Compound, Space group, Case, Theory, Remark, Highest Γ-point phonon frequency [cm^-1]
Zn2GeSiP4, "I-42m, tetragonal", -, r2SCAN meta-GGA, without LO-TO splitting, 487
AgC2N3, "Pnma, orthorhombic", uniaxial [001] strain of -3%, r2SCAN meta-GGA, without LO-TO splitting, 2350
Rb4SiCN4, "C2/m, monoclinic", -, r2SCAN meta-GGA, without LO-TO splitting, 1959
CoAsO4, C2/m, at 6 GPa, MACE-MPA-0+D3(BJ) (machine-learned potential), without LO-TO splitting, 635
Ag3Cd2BiO6, C2/m, -1% biaxial strain in the (010) plane, DFT (PBEsol), without LO-TO splitting, 573
In2Al2NP3, "Pmm2, orthorhombic", uniaxial [010] strain of -3%, r2SCAN meta-GGA, without LO-TO splitting, 660
BaSiF6, "Fm-3m, cubic", biaxially strained by +4.5% in the (001) plane, r2SCAN+D3(BJ), without LO-TO splitting, 706
KMgPCl6, "P312, trigonal", biaxially strained by +1.2% in the (10-10) plane, r2SCAN meta-GGA, without LO-TO splitting, 366